{"compound": "TiSi", "space_group": "#62", "system": "Pt interstitial", "method": "RPBE on r2SCAN geometries", "remark": "not checked against measurements; it pushes an atom of Si off its site", "solution energy (against bulk Pt) [eV]": 2.67}
{"compound": "TiSi2", "space_group": "Fddd", "system": "Ir on Ti's site", "method": "PBEsol on r2SCAN geometries", "remark": "not checked against measurements", "solution energy (against bulk Ir and bulk Ti) [eV]": 0.70}
{"compound": "Ta2AlC", "space_group": "#194", "system": "In-on-Ta substitution", "method": "optB86b-vdW on r2SCAN geometries", "remark": "not checked against measurements", "solution energy (against bulk In and bulk Ta) [eV]": 3.55}
{"compound": "Ni2Al3", "space_group": "#164", "system": "W-on-Al substitution, most stable of the symmetry-inequivalent sites", "method": "optB86b-vdW on r2SCAN geometries", "remark": "not checked against measurements", "solution energy (against bulk W and bulk Al) [eV]": 2.53}
{"compound": "TaN", "space_group": "#189", "system": "vanadium interstitial", "method": "RPBE on r2SCAN geometries", "remark": "not checked against measurements; may not be converged with the cell's size", "solution energy (against bulk V) [eV]": 7.59}
{"compound": "Ir atom inserted into amorphous GeSe", "system": "charge state 0, averaged over the lowest-energy site in each cell", "method": "DD-PBE0 on r2SCAN geometries", "remark": "not checked against measurements; a learned potential made the glass; charge or spin leaves the guest in some cells; an electronic state is unsure", "solution energy (against a free Ir atom) [eV]": -7.54}
{"compound": "an extra Ir atom in amorphous Y2Si2O7", "system": "charge 0, mean over cells' lowest sites", "method": "PBEsol on r2SCAN geometries", "remark": "not checked against measurements; a learned potential made the glass; the glass settled further in some cells", "solution energy (against bulk Ir) [eV]": 4.26, "solution energy (against a free Ir atom) [eV]": -4.11}
{"compound": "OsAl", "space_group": "#221", "system": "Si-on-Os substitution", "method": "r²SCAN", "remark": "not checked against measurements", "solution energy (against bulk Si and bulk Os) [eV]": 0.72}
{"compound": "Ta", "space_group": "#229", "system": "Li interstitial", "method": "RPBE on r2SCAN geometries", "remark": "not checked against measurements", "solution energy (against bulk Li) [eV]": 3.97}
{"compound": "an extra Na atom in amorphous Ti38B25N37", "system": "relaxed from the largest voids, mean over sites", "method": "r²SCAN", "remark": "not checked against measurements; a learned potential made the glass", "solution energy (against bulk Na) [eV]": 0.45}
{"compound": "W2C", "space_group": "P-31m", "system": "Pd on W's site, rich limits set by the pure elements or spontaneous vacancies, ignoring other compounds", "method": "RPBE on r2SCAN geometries", "remark": "not checked against measurements", "solution energy (W-rich, Pd from bulk Pd) [eV]": 1.08, "solution energy (C-rich, Pd from bulk Pd) [eV]": 1.02}
{"compound": "Ir_i in a-SiOCN:H (11% H)", "system": "charge state +3, EF at midgap, averaged over the lowest-energy site of each cell", "method": "DD-PBE0 on r2SCAN geometries", "remark": "not checked against measurements; the glass is a bond-switching model; charge or spin leaves the guest in some cells", "solution energy (against a free Ir atom) [eV]": 2.44}
{"compound": "Mo2C", "space_group": "#60", "system": "Pt-on-C substitution, chemical-potential range limited by precipitation of the pure elements or by vacancies forming spontaneously, without other compounds as competing phases", "method": "RPBE on r2SCAN geometries", "remark": "not checked against measurements", "solution energy (Mo-rich, Pt from bulk Pt) [eV]": 4.54, "solution energy (C-rich, Pt from bulk Pt) [eV]": 5.08}
{"compound": "Pd2Si", "space_group": "#189", "system": "Fe-on-Pd substitution, most stable of the symmetry-inequivalent sites", "method": "RPBE on r2SCAN geometries", "remark": "not checked against measurements", "solution energy (against bulk Fe and bulk Pd) [eV]": 1.21}
{"compound": "IrSi", "space_group": "Pnma", "system": "interstitial Ni", "method": "optB86b-vdW on r2SCAN geometries", "remark": "not checked against measurements", "solution energy (against bulk Ni) [eV]": 0.66}
{"compound": "Mo3Al", "space_group": "Pm-3n", "system": "Ag on Al's site", "method": "r²SCAN", "remark": "not checked against measurements", "solution energy (against bulk Ag and bulk Al) [eV]": 2.63}